Calculated properties

At the DD-PBE0 level, nitrogen substituting for oxygen in amorphous indium gallium zinc oxide (In:Ga:Zn = 1:1:2) (O site, first coordination shell in the undefected structure: 2 Zn (1.92, 1.95 Å) + 1 In (2.11 Å)) (remark: a learned potential made the glass; not checked against measurements, and a related check on crystals missed; one site in one model; includes a lasting rearrangement of the glass) shows a transition level below conduction band (+1/-1) of 0.87 eV and a transition level above valence band (+1/-1) of 2.59 eV.

According to HISS, fluorine substituting for oxygen in amorphous indium gallium zinc oxide (In:Ga:Zn = 5:1:6) (in place of an O atom that was bonded to two Zn (2.02, 2.03 Å) and two In (2.17, 2.19 Å)) (remark: a learned potential made the glass; not checked against measurements; one site in one model) has a transition level below conduction band (+1/-1) of -0.35 eV.

At the DD-PBE0 level, fluorine substituting for oxygen in amorphous indium gallium zinc oxide (In:Ga:Zn = 1:2:1) (O site, first coordination shell in the undefected structure: 2 Zn (1.87, 1.91 Å) + 1 In (1.99 Å)) (remark: a learned potential made the glass; not checked against measurements; one site in one model; the ion has left its site, so it's more like an interstitial near a neutral vacancy; includes a lasting rearrangement of the glass) shows a transition level below conduction band (+1/-1) of 0.25 eV.

According to HISS, oxygen vacancy in amorphous In–Ga–Zn–O (In:Ga:Zn = 3:2:1) (174-atom cell, configuration 3) (remark: a learned potential made the glass; not checked against measurements) has a transition level below conduction band (+2/0, between each charge's most stable site) of -0.06 eV.